DFT results

gaseous As(SMe)3, name: tris(methanethiolato)arsine by ωB97X-D3(BJ) -> minimum center–ligand bond length r(As–S) 2.216 Å, longest centre–ligand distance r_max(As–S) 2.223 Å, smallest angle subtended at arsenic by two bonded sulfur atoms 92 degrees, max. bond angle S-As-S 102 degrees